K3BiTe4 (I-43m, No. 217) by DFT (PBEsol) => longitudinal speed of sound in a polycrystal 2.001 km/s, transverse speed of sound in a polycrystal 0.982 km/s, elastic Debye temperature 98.76 K
W3Rh (Immm, No. 71) by DFT (PBEsol) => Poisson's ratio (Hill average) 0.399, longitudinal speed of sound in a polycrystal 4.715 km/s, transverse speed of sound in a polycrystal 1.932 km/s, elastic Debye temperature 262.4 K
Ti3Rh2NiGaAl2 (Amm2) by r2SCAN meta-GGA => density of states within about 0.2 eV of the Fermi level 0.321 states/eV per atom
SrLaCu2P2 (P-3m1, No. 164), lattice parameters set to SrLaPt2P2 values by DFT (PBEsol) => resistivity times mean free path, ρλ (along c) 171.9 10⁻¹⁶ Ω m²
Cu2SiO3 (Cmc2_1, No. 36), under biaxial strain of +0.8% in the (100) plane by PET-MAD-S 1.6+D3(BJ) (machine-learned potential) => lowest optical phonon at the zone centre (negative if imaginary) 59.32 cm⁻¹
Ta2MoPd (P4/mmm, No. 123) by PET-MAD-S 1.6 (machine-learned potential) => elastic constant C44 78.79 GPa, Poisson's ratio (Hill average) 0.352, longitudinal speed of sound in a polycrystal 4.473 km/s, transverse speed of sound in a polycrystal 2.138 km/s, elastic Debye temperature 280.6 K
NbP (Cmcm, No. 63) by HSEsol => lowest optical phonon at the zone centre (negative if imaginary) 110.7 cm⁻¹
CuBaF3 (Pm-3m, No. 221) by PET-MAD-S 1.6 (machine-learned potential) => bulk modulus 74 GPa
Sr2ScNbO6 (Fm-3m, No. 225), lattice parameters set to Sr2AlNbO6 values by HSE06 hybrid DFT => theoretical smallest direct gap 4.513 eV
Pt5Ag (P4/mmm, No. 123) by HSE06 hybrid DFT => lowest optical phonon at the zone centre (negative if imaginary) 39.88 cm⁻¹
Rb2HgSe2 (I4/mmm) by GW (G0W0 from PBE) => theoretical smallest direct gap 3.434 eV
MgZn5Te6 (P3m1, No. 156) by DFT (PBEsol) => elastic constant C13 26.87 GPa, elastic constant C33 93.20 GPa, elastic constant C44 15.75 GPa, Poisson's ratio (Hill average) 0.311, longitudinal speed of sound in a polycrystal 3.713 km/s, transverse speed of sound in a polycrystal 1.943 km/s
SiGe5P6 (Cm) by r2SCAN+D3(BJ) => lattice constant a 6.241 Å, lattice constant b 10.81 Å, lattice constant c 7.910 Å, density 3.723 g/cm³, mean distance to the nearest neighbour 2.309 Å, β of the conventional cell 105.2 °
full-Heusler Co2MnSb by HSE06 hybrid DFT => volume 13.4 Å³ per atom
Ta3Mo2 (R-3m) by PET-OMat-S (machine-learned potential) (remark: without LO-TO splitting) => top optical phonon 226 cm⁻¹
Au3In (Pmmn, No. 59) by TM => theoretical band gap 0.00 eV